Simulation summary

Ga3Al2BP6 (Cm)
functional: PBE
ρ: 3.333 g/cm3
mean NN distance: 2.213 Å
unit-cell parameter a: 6.548 Å
lattice constant b: 11.37 Å
lattice parameter c: 6.527 Å
interaxial angle β in the conventional cell: 109.4 °

SnGeSi4O12 (#5)
functional: SevenNet-l3i5 (machine-learned potential)
average volume per atom: 14.2 Å³ per atom

SrHfZn2 intermetallic (#123)
functional: PBE
unit-cell parameter a: 3.477 Å
lattice parameter c: 7.438 Å
ρ: 7.328 g/cm3
mean NN distance: 2.982 Å
minimum nearest-neighbour distance: 2.866 Å

4H-silicon carbide(10-10) surface (#186), slab thickness 5.4 Å, H-passivated
functional: PBE
surface formation energy with respect to the bulk and H2 molecules: -0.080 J m-2